Simulation summary

interstitial H atom near the interface of a Si4O5N2 layer on Si(001), d = 1.9 Å from interface 2 into a-Si4O5N2, bonding: 1 N (q = +1), 1 Si (q = -1) by r²SCAN (remark: one site in one model; one charge is only metastable; the same calculation in HSE06 missed its lab check) -> transition level above valence band of Si (+1/0) 1.07 eV
amorphous SiO2 with 4.1 OH per nm², reaction O-H* + AlMe2(OiPr) → O-AlMe(OiPr)* + CH4 (AlMe2(OiPr) = isopropoxodimethylaluminium) at a full inhibitor layer of (dimethylamino)trimethylsilane (bound by SiMe3(NMe2) + H* → SiC3H9* + C2H7N; 2.8 per nm²), 1.45 nm² cell by HSE06-D3(BJ)//r2SCAN+rVV10 (remark: not checked against measurements; one patch of a glass that a learned potential made; the slab has a lower form) -> transition-state energy (relative to the separated reactants) 0.38 eV, activation barrier (from the adsorbed state) 1.09 eV, shift of the transition-state energy by the inhibitor (inhibited less uninhibited surface, each at its best site) 1.50 eV, reaction energy (from the separated reactants to the adsorbed products) -2.13 eV, reaction energy (from the separated reactants to the separated products) -1.95 eV
polar Pca2₁ ZrO2 containing Sr on 3.12% of cation sites together with compensating O-site vacancies on 1.56% of O sites, (001) film, -2% biaxial strain, Zr31SrO63 SQS cell, homogeneous polarization switching with polar and spacer layers interchanged by HSE06 on r2SCAN+rVV10 geometries (remark: not checked against measurements) -> switching barrier 47.5 meV per formula unit
β-Si3N4(0001) termination carrying 6.0 NH2 + 6.0 NH per nm², Cl atom (bonded to Hf; accepting an H bond from N; one of 3 alike) of intact adsorbed HfCl4, surface coverage 0.67 nm⁻² by r2SCAN ΔSCF on r2SCAN+rVV10 geometries (remark: its lab check passed, but had no case like this) -> core-level Cl 2p3/2 binding energy (from the vacuum level of the adsorbate-free surface, calibrated to one measured line) 203.51 eV
gaseous Hf(CF3)(OMe)3⁺, doublet, rearranged, cation of: trimethoxo(trifluoromethyl)hafnium by ωB97X-D3(BJ) -> shortest Hf-C distance 2.472 Å, shortest Hf-O distance 1.894 Å
monoclinic ZrO2(-111) hydroxylated to 4.5 bridged OH groups/nm², O atom (bonded to Mo, and to Zr of the surface) of intact adsorbed MoO2Cl2, surface coverage 0.75 nm⁻² by r2SCAN on r2SCAN+rVV10 geometries (remark: a bond of the surface opens) -> Bader charge of O (ground state) -0.96 e, Bader charge of O (with the core hole, counting its charge) -0.65 e, adsorbate's gain of Bader electrons with the core hole (which overstates the charge transfer) 0.32
the gas-phase reaction [GaMe2(SH)]2 → 2 GaMe2(SH) by PBE0-D3(BJ) (remark: not checked against measurements) -> dissociation enthalpy at 298 K 126.4 kJ/mol, reaction entropy at 298 K and 1 bar 213 J/(mol K)
H interstitial in low-density amorphous InGaZnO4 (4.75 g/cm³), 168-atom model no. 2 by HSE06 + transition-state theory with r2SCAN prefactors (remark: a learned potential made the glass; the activation energy is too high, to judge by measurements) -> log10 of the defect's diffusivity in cm²/s (at 100 °C, Fermi level at the conduction band minimum, with trapping at charge -1) -23.8, log10 of the defect's diffusivity in cm²/s (at 200 °C, Fermi level at the conduction band minimum, with trapping at charge -1) -19.0, log10 of the defect's diffusivity in cm²/s (at 300 °C, Fermi level at the conduction band minimum, with trapping at charge -1) -15.9, log10 of the defect's diffusivity in cm²/s (at 400 °C, Fermi level at the conduction band minimum, with trapping at charge -1) -13.8
the fourth intermediate in the aqueous cleavage of the Si-N bond of Si(NH2)2F-NHSiH3 (a cluster model of silicon nitride) by H3PO4, 3 further explicit waters, etchant at 1 mol/L, associative path; at this point: adduct by B3LYP-D4/C-PCM -> Si-N distance (bond to the leaving group) 1.949 Å
(010) surface of polar orthorhombic (Pmn21) HfO2, bare, lowest termination found by r2SCAN+rVV10 (remark: not checked against measurements) -> surface energy 1.28 J/m²
Ru adatom (single) on Ru(0001), top layer Ru_3Cr in composition by r2SCAN+rVV10 (remark: not checked against measurements; functionals disagree on its spin; the added element's arrangement is assumed) -> hopping diffusion barrier in the easiest direction 0.370 eV
amorphous ternary oxide containing indium and zinc in a mole ratio of 1 to 1, O atom (bonded to 2 In and 2 Zn; 3.08 Å from the defect) at interstitial H (charge -1; as a hydroxyl; nearest metals In at 2.6 Å, In at 2.6 Å, Zn at 2.7 Å, In at 2.7 Å and In at 2.9 Å) by r²SCAN (remark: such values missed their lab check; a learned potential made the glass; it may ionize in a larger cell; metals trap two of the electrons, and in HSE06 such forms are almost never as stable as charge +1) -> quadrupole coupling C_Q of ¹⁷O 4.13 MHz, field-gradient asymmetry η 0.44
4H-SiC, Si-F pair (Si_C–F_i), 4H polytype, charge state +1, point group Cs by HSE06 at r2SCAN's lattice -> mean distance from F to 2 Si neighbours (for the defect's F) 1.656 Å, bond length Si-F (the shortest at the defect) 1.644 Å
the transition state of the gas-phase protolysis Rh(acac)3 + CH3OH → Rh(CH3O)(acac)2 + Hacac, singlet path; Hacac: acetylacetone (enol), acac: acetylacetonate by ωB97X-D3(BJ) -> magnitude of the imaginary frequency 700 cm-1, O-H distance (additional bond between the two reactants) 1.29 Å, O-H Mayer bond order (additional bond between the two reactants) 0.42, total Hirshfeld charge on the first reactant's atoms 0.20 e
hydrogen-passivated Si(100)-2×1 surface with a single H on every dimer atom, C atom (in C2H5; bonded to 2 H and C, and to Si of the surface) of reacted C2H4 (turned into C2H5 (with H from the slab, on Si)), surface coverage 0.85 nm⁻² by r2SCAN on r2SCAN+rVV10 geometries (remark: other products may be lower) -> Bader charge of C (ground state) -0.60 e, Bader charge of C (with the core hole, counting its charge) -1.36 e, adsorbate's gain of Bader electrons with the core hole (which overstates the charge transfer) 0.30
pristine Rh(111), C atom (in C2H5Zn; bonded to 2 H, C and Zn) of reacted ZnEt2 (split into C2H5Zn (on Rh) and C2H5 (on Rh)), surface coverage 1.01 nm⁻² by r2SCAN on r2SCAN+rVV10 geometries (remark: other products may be lower; a charge-transfer final state, so the main line may lie higher) -> Bader charge of C (with the core hole, counting its charge) -1.11 e, adsorbate's gain of Bader electrons with the core hole (which overstates the charge transfer) 0.66
the reaction Al(C2H5)F2* → Al(C2H5)F* + F* on Al/Ni-terminated NiAl(110) by harmonic transition-state theory on RPBE//rev-vdW-DF2 -> log10 of the forward rate constant in s⁻¹ (200 °C) 6.3, log10 of the forward rate constant in s⁻¹ (300 °C) 7.5, log10 of the forward rate constant in s⁻¹ (400 °C) 8.4, log10 of the backward rate constant in s⁻¹ (300 °C, per site at unit coverages) 12.0, log10 of the reaction probability per collision from the gas (300 °C) -2.5
GeAsSe (Pnna), Fe in an interstitial position (Fe_i) by r2SCAN+rVV10 (remark: a lower state may be missing; this charge state isn't settled) -> local moment on the Fe atom (charge +2, in its PAW sphere) 3.40 μB, local moment on the Fe atom (charge +1, in its PAW sphere) 2.89 μB, local moment on the Fe atom (charge 0, in its PAW sphere) 2.27 μB, local moment on the Fe atom (charge -1, in its PAW sphere) 1.82 μB, local moment on the Fe atom (charge -3, in its PAW sphere) 2.56 μB
atomic F adsorbate/NiSi(111) (mixed Ni/Si termination) by detailed balance with unit sticking on RPBE//rev-vdW-DF2 (remark: the same calculation in rev-vdW-DF2 missed its lab check on binding energies) -> log10 of the desorption rate constant in s⁻¹ (200 °C) -40.4, log10 of the desorption rate constant in s⁻¹ (300 °C) -30.8, log10 of the desorption rate constant in s⁻¹ (400 °C) -24.1
sapphire (Al2O3), W-for-Al substitution (W_Al), lowest-energy structure taken separately for each charge by DD-r2SCAN (remark: not checked against measurements) -> transition level above valence band (+1/0) 5.23 eV, pressure coefficient of the transition level's height above the valence band (+1/0) 6 meV/GPa, pressure coefficient of the transition level's depth below the conduction band (+1/0) 44 meV/GPa
polar Pca2₁ Hf0.5Zr0.5O2 containing Y on 12.5% of cation sites together with compensating O-site vacancies on 3.12% of O sites, (111) epitaxial film, +2% biaxial strain, alloy modeled by one Hf14Zr14Y4O62 SQS by r²SCAN (remark: not checked against measurements; the polar phase is strongly distorted) -> lattice constant a 5.296 Å, lattice constant b 5.137 Å, lattice constant c 5.164 Å
initially bare (110) surface of rutile TiO2 after exchanging 5.2 oxygen atoms per square nanometer for 2 chlorine atoms apiece, 1.15 nm² supercell by HSE06//r2SCAN+rVV10 (remark: a rebuilt layer, which a real surface needn't reach; sensitive to the slab's thickness) -> highest occupied level of the slab's upper half (relative to vacuum) -9.01 eV, lowest unoccupied level of the slab's upper half (relative to vacuum) -5.72 eV
decomposition of surface-bound CH3N to surface-bound CH2N and hydrogen adatom on Mo(111) by optB88-vdW//rev-vdW-DF2 (remark: not checked against measurements) -> reaction energy (each species adsorbed separately) -0.22 eV
dissociative ionization of gas-phase PHBr by electron impact to give PH⁺ + Br + 2e⁻ by PBE0-D3(BJ)//ωB97X-D3(BJ) (remark: not checked against measurements) -> thermochemical threshold energy at 0 K 13.07 eV
perovskite CaTiO3 with 2 Y for Ca and 2 Al for Ti in 8 formula units, one quasi-random cell, stress-free, space group P1, pseudocubic axes a ≤ b ≤ c by PBEsol (remark: not checked against measurements) -> lattice constant a 3.767 Å, lattice constant b 3.785 Å, lattice constant c 3.786 Å, volume per formula unit 53.97 Å³
amorphous In-Ga-Zn oxide (In:Ga:Zn = 1:2:1), Ga atom (bonded to 4 O; 3.89 Å from the defect) at an O vacancy holding two H (charge +2; as one H on metal and a hydroxyl; the missing O was bonded to 1 Ga and 3 Zn; nearest metals Zn at 1.8 Å, Zn at 1.9 Å, Zn at 2.1 Å, Ga at 2.4 Å and In at 3.4 Å) by r²SCAN (remark: not checked against measurements; a learned potential made the glass; without the cell's charged background, about 0.2 eV higher per unit of positive charge; with the core hole its sign may differ) -> initial-state Ga 1s binding-energy shift (relative to its element's mean in the defect-free film) -0.02 eV, initial-state Ga 1s binding-energy shift (relative to the same atom without the defect) 0.01 eV
decomposition of surface-bound Al(CH3)3Cl to surface-bound Al(CH3)3 and chlorine adatom on W(110) by harmonic transition-state theory on r2SCAN+rVV10//rev-vdW-DF2 (remark: the same calculation in rev-vdW-DF2 missed its lab check on barriers; the barrier may be far too high, as the path may not begin at the reactant's lowest pose; further bonds break past the saddle) -> log10 of the backward rate constant in s⁻¹ (300 °C, per site at unit coverages) 0.1
antiparallel MoS2/WS2 van der Waals bilayer with stacking sequence AbA/CbC (bottom layer first), sites lettered from the bottom, anions in capitals, strained to a common lattice, doped by two symmetric gates, carriers at 300 K, atoms held fixed, steps are vacuum above minus below, each extrapolated to the plane midway between the outermost atoms by r2SCAN+rVV10 (remark: this method missed its lab check) -> electrostatic potential step with 3×10¹³ holes per cm² 91.0 mV, electrostatic potential step with 1×10¹³ holes per cm² 54.3 mV, electrostatic potential step with 0.3×10¹³ holes per cm² 37.6 mV, electrostatic potential step with no carriers 29.7 mV, electrostatic potential step with 0.3×10¹³ electrons per cm² 62.0 mV, electrostatic potential step with 1×10¹³ electrons per cm² 137.3 mV
amorphous In2O3, O atom (bonded to 4 In; 3.62 Å from the defect) at interstitial H (charge +1; as a hydroxyl; nearest metals In at 2.7 Å, In at 2.7 Å, In at 2.8 Å, In at 3.1 Å and In at 3.3 Å) by r²SCAN (remark: not checked against measurements; a learned potential made the glass; includes a lasting rearrangement of the glass; without the cell's charged background, about 0.2 eV higher per unit of positive charge; with the core hole its sign may differ) -> initial-state O 1s binding-energy shift (relative to its element's mean in the defect-free film) -0.07 eV, initial-state O 1s binding-energy shift (relative to the same atom without the defect) -0.01 eV
the Σ15 (5-12)[11-2] symmetric tilt grain boundary in diamond-cubic Ge by PBEsol (remark: not checked against measurements; may depend on the cell's size) -> work of separation 1.49 J/m²
amorphous In-Ga-Zn oxide (In:Ga:Zn = 1:1:4), Ga atom (bonded to 4 O; to 5 O without the defect; 2.28 Å from the defect) at an O vacancy (charge +2; the missing O was bonded to 1 In, 1 Ga and 2 Zn; nearest metals Zn at 1.7 Å, Zn at 2.1 Å, Ga at 2.3 Å, In at 2.7 Å and Zn at 3.1 Å) by HSE06 on r2SCAN geometries (remark: such values missed their lab check; a learned potential made the glass; the sign means little, as η is near 1) -> quadrupole coupling C_Q of ⁷¹Ga -21.7 MHz
HfSi (Pnma), Hf vacancy by r2SCAN + dilute-defect thermodynamics (remark: this method missed its lab check on diffusion in compounds) -> effective (Arrhenius) formation energy at 300 °C (stoichiometric crystal) 2.26 eV, effective (Arrhenius) formation energy at 300 °C (0.2 at.% excess Hf) 4.52 eV, effective (Arrhenius) formation energy at 300 °C (0.2 at.% excess Si) 0.53 eV